DFT results

Within r²SCAN ΔSCF on r²SCAN+rVV10 geometries, a surface Zn atom (bonded to 4 O; 1.2 Å below the adsorbate-free surface's top heavy atom; one of 3 alike) beside reacted SiCl4 (split into Cl3Si (on O) and Cl (on Zn)) on hydroxylated wurtzite ZnO(0001), with 5.6 bridging OH per nm² (coverage 0.92 per nm²) (remark: its lab check passed, but had no case like this; the slab has an unscreened polarization field; the slab's own field lowers the top's lines by roughly 0.2 eV against the substrate's; other products may be lower) is found to have a Zn 2p3/2 binding energy shift relative to the substrate peak of 0.56 eV and an initial-state part of BE(Zn 2p3/2) − BE(substrate Zn 2p3/2) of 0.35 eV.
A Zn atom (bonded to 2 C, and to O and Zn of the surface) of intact adsorbed ZnMe2 on bare, unpassivated amorphous InGaZnO4 (coverage 0.86 per nm²) was studied in PBEsol ΔSCF on r²SCAN+rVV10 geometries (remark: not checked against measurements; one small patch, and a learned potential made the glass; at best metastable, as a reacted form is lower), where its core-level Zn 2p3/2 binding-energy shift (relative to Zn bonded to 2 C in gaseous ZnMe2) equals -0.74 eV.